DFT results

According to r2SCAN, the (010) Ag₂CuPO₄ surface (space group P1) (terminated by a half-occupied layer of Ag, with O, Ag and PO beneath and, on the other side, terminated by a half-occupied layer of Ag, with Cu beneath) has an average surface energy of 0.57 J/m^2 and a mean direction-averaged surface stress (tensile positive) of -1.2 N/m.

At the r2SCAN level, the (101) Y₄GeS₃ surface (space group I4/mmm) (YS-terminated, with YS and YGe beneath and, on the other side, YS-terminated, with YGe beneath) shows an average surface energy of 1.05 J/m^2 and a mean direction-averaged surface stress (tensile positive) of 0.8 N/m.

At the r²SCAN with HSE06 band edges level, the Oᵢ defect in inverse spinel zinc orthostannate (space group Imma) shows a (+/0) CTL above the VBM of 1.11 eV and a (+/0) CTL below the CBM of 1.70 eV.

According to r²SCAN with HSE06 band edges, the Al_Sn defect in Ba₂Sn₃O₈ (space group C2/m) (site 2a: 0 0 0) has a zero-phonon transition energy for electron capture by the q = 0 defect of 2.06 eV, a Franck–Condon relaxation energy on electron trapping by the 0 charge state of 1.24 eV, an avg. phonon energy (e⁻ capture at q = 0) of 61 meV, a lower bound on the electron–phonon coupling strength (Huang–Rhys S) for electron capture at defect charge 0 of 20.4, a classical barrier for nonradiative electron capture in the 0 charge state of 0.14 eV and a photoluminescence peak energy for radiative recombination of a conduction-band electron with the defect in charge state 0 of 0.83 eV.